Crystal; Space group; Functional; Mean separation ⟨d⟩ between scandium and its 4 closest neighbors [Å]
monoclinic ordered ScIn0.5Al0.5O3; #8; PBEsol; 2.017
orthorhombic BiO2ScSe; #63; PBE; 2.071